formula	space group	method	energy of formation [eV/atom]
SrCu4As3	P4/mmm	r2SCAN meta-GGA	-0.37